{"compound": "YCl₂⁺ + SH + 2e⁻ channel in electron ionization of gas-phase YCl₂(SH)", "method": "CCSD(T)//ωB97X-D3(BJ)", "remark": "not checked against measurements", "E_th (thermochemical, 0 K) [eV]": 10.67}
{"compound": "gas-phase ion-pair formation e⁻ + SbCl2(NHMe) → SbCl(NHMe)⁺ + Cl⁻ + e⁻", "method": "CCSD(T)//ωB97X-D3(BJ)", "remark": "not checked against measurements", "E_th (thermochemical, 0 K) [eV]": 6.94}
{"compound": "gas-phase dissociative ionization e⁻ + Rh(C5Me5)(C2H4) → Rh(C2H4) + C5Me5⁺ + 2 e⁻", "method": "ωB97M-V//ωB97X-D3(BJ)", "remark": "not checked against measurements", "E_th (thermochemical, 0 K) [eV]": 9.98}
{"compound": "the gas-phase dissociative ionization e⁻ + IrCp(C2Me2)(CO) → IrCp(CO) + MeC≡CMe⁺ + 2 e⁻", "system": "C2Me2: 2-butyne", "method": "PBE0-D3(BJ)//ωB97X-D3(BJ)", "remark": "not checked against measurements; a ground state's spin is unsure", "E_th (thermochemical, 0 K) [eV]": 11.74}
{"compound": "ScCl(g) + e⁻ → Sc(g) + Cl⁻(g)", "method": "PBE0-D3(BJ)//ωB97X-D3(BJ)", "remark": "not checked against measurements; a ground state's spin is unsure", "E_th (thermochemical, 0 K) [eV]": 1.12}
{"compound": "gas-phase electron-impact dissociative ionization C₂H₅F + e⁻ → H⁺ + CH₃CHF + 2e⁻", "system": "parent molecule: fluoroethane", "method": "PBE0-D3(BJ)//ωB97X-D3(BJ)", "E_th (thermochemical, 0 K) [eV]": 17.64}
{"compound": "gas-phase DI channel e⁻ + ZrOI → 2e⁻ + ZrO⁺ + I", "method": "ωB97M-V//ωB97X-D3(BJ)", "remark": "not checked against measurements", "E_th (thermochemical, 0 K) [eV]": 9.98}
{"compound": "gas-phase ion-pair formation e⁻ + CH2tBu → CH3C(CH)(CH3)2⁺ (rearranged) + H⁻ + e⁻", "system": "parent molecule: neopentyl radical", "method": "B2GP-PLYP-D3(BJ)//ωB97X-D3(BJ)", "remark": "not checked against measurements", "E_th (thermochemical, 0 K) [eV]": 9.21}